Task: estimate the GGA-PBEsol result for SnSi7 in R3m.
Answer: volume 21.6 Å³/atom

Task: estimate the GGA-PBEsol result for CoPtNi2N in P4/mmm (remark: not the ground state).
Answer: volume 10.5 Å³/atom

Task: estimate the HSE result for the potassium zinc antimonide KZn4Sb3 in P4/mmm.
Answer: volume 26.9 Å³/atom

Q: What does PET-OMAD-S (machine-learned potential) give for Ga3P2As in P3m1 (-1.5% biaxial strain in the (0001) plane)?
A: The volume is 20.5 Å³/atom.

Task: estimate the HSE06+D3 result for GaCl2Br in C2/m (at 6 GPa).
Answer: volume 23.7 Å³/atom

Q: What does LDA give for Sn2Si7C in R3m (-0.75% biaxial strain in the (0001) plane)?
A: The volume is 19.6 Å³/atom.

Q: What does rMS-RPBEl give for GaAl2BN4 in I-42m (at 3 GPa)?
A: The volume is 9.4 Å³/atom.

Task: estimate the r²SCAN result for TaCu3Zn2 in P4/mmm.
Answer: volume 13.2 Å³/atom